- In₂O₃ in the amorphous phase, O atom (bonded to 3 In; 2.56 Å from the defect) at interstitial H (charge +1; as a hydroxyl; nearest metals In at 2.6 Å, In at 2.6 Å, In at 2.8 Å, In at 2.8 Å and In at 3.5 Å): r2SCAN (remark: such values missed their lab check; a learned potential made the glass) ¹⁷O C_Q 4.56 MHz, asymmetry parameter η of the electric field gradient tensor 0.73
- Zr5Sn3 [P63/mcm], r2SCAN structure: PBEsol + Boltzmann transport with a constant relaxation time (remark: the same calculation in r2SCAN missed its lab check on Hall coefficients for a constant mean free path; a component's sign depends on the scattering that is assumed) ordinary Hall coefficient R_0 at 295 K in a weak field parallel to a (negative for electron-like carriers) 1.03 ×10⁻¹⁰ m³/C, normal Hall coefficient at 295 K in a weak magnetic field parallel to c (negative for n-type conduction) 15.2 ×10⁻¹⁰ m³/C, orientationally averaged weak-field ordinary Hall coefficient at 295 K 5.75 ×10⁻¹⁰ m³/C
- vapor-phase abstraction reaction of NbBr₅ with hydrogen atoms producing NbBr₄ and HBr: transition-state theory with Eckart tunneling on r2SCAN-D4//ωB97X-D3(BJ) (remark: not checked against measurements) log₁₀ of the rate coefficient in cm³ molecule⁻¹ s⁻¹ at 100 °C in the high-pressure limit -8.8, log₁₀ of the rate coefficient in cm³ molecule⁻¹ s⁻¹ at 200 °C in the high-pressure limit -8.9, log₁₀ of the rate coefficient in cm³ molecule⁻¹ s⁻¹ at 300 °C in the high-pressure limit -8.9, log₁₀ of the rate coefficient in cm³ molecule⁻¹ s⁻¹ at 400 °C in the high-pressure limit -9.0
- Co(0001) (FM state) with Ge on one Co site 1.9 Å deep: rev-vdW-DF2 (remark: this method missed its lab check on pure metals) E_sub (Ge from Ge(s), Co to FM Co(s)) -0.06 eV, E_seg (vs. equivalent site 4.0 Å deep, negative when this site is preferred) 0.19 eV
- single Ru adatom on Cu(111) with 0.25 ML Si substituted into the top layer: r2SCAN+rVV10 (remark: functionals disagree on its spin; the added element's arrangement is assumed) adatom–surface-atom exchange energy -1.336 eV
- (111)-oriented CoSi₂ with a bare surface ending in the atomic planes Si, Co, Si, surface Co atom (bonded to 7 Si, and to 2 C of the adsorbate; 0.2 Å below the adsorbate-free surface's top heavy atom) beside intact adsorbed hexafluoroacetylacetone (enol), θ = 0.91 nm⁻²: r2SCAN ΔSCF on r2SCAN+rVV10 geometries (remark: its lab check passed, but had no case like this) Co 2p3/2 binding energy shift relative to the substrate peak 0.16 eV, Co 2p3/2 initial-state shift vs. the substrate line 0.27 eV, core-hole screening contribution to the Co 2p3/2 BE shift relative to the substrate signal -0.11 eV
- m-zirconium(IV) oxide, As_Zr center, charge -2, spin 1/2, about C1 symmetry, nucleus: Zr with 7 O at 2.06 to 2.28 Å, 3.16 Å from the atom with the most spin: DD-PBE0 on HSE06 geometries (remark: this charge is never the stable one; the isotropic part is numerically unsure by about 3 MHz; the isotropic part lacks core polarization) isotropic component of the ⁹¹Zr hyperfine tensor 5.41 MHz
- (N, H) co-doped anatase TiO₂ (1 N_O + 1 H_i in 8 f.u.), lowest-energy configuration in the search, zero-stress geometry, symmetry Cm: PBEsol (remark: not checked against measurements) lowest zone-centre optical mode frequency (25-atom cell, LO–TO splitting neglected) 67 cm^-1, highest optic-mode wavenumber at the Brillouin-zone centre (cell of 25 atoms, LO–TO splitting omitted) 3210 cm^-1
- amorphous InGaZnO_x (In/Ga/Zn molar ratio 3/1/2), Ga atom (neighbours O at 1.94, 1.99, 1.99, 2.11 and 2.13 Å; H at 1.71 Å; nearest metal Ga at 2.87 Å; 1.71 Å from the defect) at an O vacancy holding two H (charge 0; as two H on metals; the missing O was bonded to 2 In and 1 Ga; nearest metals In at 1.8 Å, Ga at 2.1 Å, In at 2.4 Å, Ga at 3.1 Å and Zn at 3.4 Å): r2SCAN (remark: not checked against measurements; a learned potential made the glass; includes a lasting rearrangement of the glass; with the core hole its sign may differ) Ga 1s binding energy shift in the initial-state approximation, relative to the Ga mean in the pristine film 0.00 eV, Ga 1s BE shift (initial state only, same atom, defective minus pristine) 0.14 eV
- alpha-quartz SiO2 [P3221], Ir on Si's site, net spin 2 μB at charge -1 and 1 μB at charge -2: HSE06 (remark: such energies were too low in their lab check) vertical PL energy, conduction band electron captured by the defect at q = -1 0.17 eV, vertical optical ionization energy, electron to the conduction band, initial charge state -2 2.47 eV, E_em^vert (h⁺ capture, initial q = -2) 5.35 eV, Franck-Condon photoionization energy for hole release from charge -1 7.65 eV
- O₂ at the S site of a free-standing CdI2-type (1T) SnS₂ monolayer: rev-vdW-DF2 (remark: one charge is never the lowest in HSE06 (negative U); such values missed their lab check) (2+/+) level relative to the valence band maximum 0.10 eV, (2+/+) level's depth below the conduction band minimum 1.38 eV, ε(+2/+1) vs. vacuum -6.84 eV, (+/0) level relative to the valence band maximum -0.10 eV, (+/0) level's depth below the conduction band minimum 1.59 eV, ε(+1/0) vs. vacuum -7.05 eV
- AlN(0001) with 75% of the surface Al atoms bearing NH₂ and 25% bearing NH₃, reaction N-H* + Ru(EtCp)2 → N-Ru(EtCp)* + EtCpH (Ru(EtCp)2 = bis(ethylcyclopentadienyl)ruthenium), supercell area 1.00 nm², p_gas = 10 Pa: transition-state theory on optB88-vdW//r2SCAN+rVV10 (remark: r2SCAN+rVV10 missed its lab check on sticking probabilities; a lower path may exist; the polar slab has an unscreened field) lg(k_rev/s⁻¹), T = 250 °C 12.2, log10 of the reaction probability per surface collision at 250 °C -27.1